DFT results

* TiHfS<sub>2</sub>Se<sub>2</sub> in No. 10: rev-vdW-DF2 DOS within ~0.4 eV of E<sub>F</sub> 0.216 states/eV per atom
* InB4Sb5 in Cm, neutral Sb vacancy (next to 3 B), 30-atom cell: HSE06 DOS within ~0.4 eV of E<sub>F</sub> 0.125 states/eV per atom
* Nb5C4N in R-3m, S substituting for N, 1 in 4: HSE06 DOS within ~0.4 eV of E<sub>F</sub> 0.292 states/eV per atom
* AuSr<sub>2</sub>Ge<sub>3</sub> in No. 69, neutral germanium vacancy (site 2 of 2), 24-atom cell: r2SCAN+SOC DOS within ~0.4 eV of E<sub>F</sub> 0.302 states/eV per atom
* AgPd<sub>2</sub>RhMg<sub>4</sub> in No. 166: TM DOS within ~0.4 eV of E<sub>F</sub> 0.400 states/eV per atom
* Ru3GaAl2 in Cmmm, neutral Ru vacancy (next to 6 Al and 2 Ga), 24-atom cell: v2-sregTM DOS within ~0.4 eV of E<sub>F</sub> 0.748 states/eV per atom
* Mn6Co6WGe5 in P-62m, middle pair: HISS DOS within ~0.4 eV of E<sub>F</sub> 0.291 states/eV per atom, spin polarization around the Fermi energy -33.15 %, maximum site-projected spin moment 3.919 Bohr magnetons
* Co<sub>3</sub>Si in No. 194: N12-SX DOS within ~0.4 eV of E<sub>F</sub> 0.465 states/eV per atom
* Co2AlSi2 in P-3m1: WC DOS within ~0.4 eV of E<sub>F</sub> 0.336 states/eV per atom
* CrB-type tantalum monoboride, niobium at the tantalum position, 12.5% Nb: PBEsol DOS within ~0.4 eV of E<sub>F</sub> 0.212 states/eV per atom
* Fe5Pt3 in Cmmm: r2SCAN+rVV10 DOS within ~0.4 eV of E<sub>F</sub> 0.650 states/eV per atom, spin polarization around the Fermi energy -58.92 %, maximum site-projected spin moment 3.190 Bohr magnetons
* Ni<sub>5</sub>AuSe<sub>8</sub> in No. 119, tellurium at the selenium position (next to 1 Au and 3 Ni), 1 in 16: mTASK DOS within ~0.4 eV of E<sub>F</sub> 0.561 states/eV per atom
* CaPt7Bi2P2 in I4/mmm, Cu substituting for Pt (12-fold site), 1 in 14: mBEEF DOS within ~0.4 eV of E<sub>F</sub> 0.351 states/eV per atom
* B<sub>7</sub>N<sub>5</sub>P<sub>2</sub> in No. 160: MS0 DOS within ~0.4 eV of E<sub>F</sub> 0.030 states/eV per atom
* Zn<sub>2</sub>AlGa<sub>2</sub>RuSc<sub>3</sub> in No. 38: SG4 DOS within ~0.4 eV of E<sub>F</sub> 0.753 states/eV per atom, ΔH<sub>mix</sub> relative to Sc<sub>3</sub>RuGa<sub>2</sub>Al<sub>3</sub> (P-62m) and Sc<sub>3</sub>RuGa<sub>2</sub>Zn<sub>3</sub> (P-62m) 0.095 meV atom⁻¹
* Ta4Mo3 in R-3m: optB88-vdW DOS within ~0.4 eV of E<sub>F</sub> 0.779 states/eV per atom
* SnNiSb in No. 31: HSE06 (remark: doubtful: it relaxed to a cell whose proportions differ from the given one's by over 8%) DOS within ~0.4 eV of E<sub>F</sub> 0.250 states/eV per atom
* Al<sub>2</sub>Pd<sub>5</sub>Pu in No. 12: PBEsol DOS within ~0.4 eV of E<sub>F</sub> 1.134 states/eV per atom, maximum site-projected spin moment 4.662 Bohr magnetons
* LaAuAgGe2 in I-4m2, Ni substituting for Au, 11.1% Ni: r²SCAN DOS within ~0.4 eV of E<sub>F</sub> 0.289 states/eV per atom
* Ga<sub>3</sub>Rh<sub>4</sub>Sc in No. 166, neutral scandium-on-rhodium antisite (14-fold site), 32-atom cell: HSE06 DOS within ~0.4 eV of E<sub>F</sub> 0.269 states/eV per atom
* Co<sub>3</sub>SrGe<sub>2</sub> in No. 191, palladium at the cobalt position, 1 in 18: HSE06 DOS within ~0.4 eV of E<sub>F</sub> 0.315 states/eV per atom
* La<sub>3</sub>CSb in No. 221, yttrium at the lanthanum position, 1 in 24: r2SCAN+SOC DOS within ~0.4 eV of E<sub>F</sub> 0.673 states/eV per atom
* beta-cobalt, substitutional rhenium, 1 in 27: PBEsol DOS within ~0.4 eV of E<sub>F</sub> 1.235 states/eV per atom, spin polarization around the Fermi energy -48.52 %, net spin magnetisation per cell 38.16 Bohr magnetons, maximum site-projected spin moment 1.690 Bohr magnetons
* Co<sub>14</sub>FeGe in No. 123, neutral oxygen interstitial defect, 32-atom cell: r²SCAN DOS within ~0.4 eV of E<sub>F</sub> 0.794 states/eV per atom, spin polarization around the Fermi energy -64.53 %, net spin magnetisation per cell 53.34 Bohr magnetons, maximum site-projected spin moment 2.781 Bohr magnetons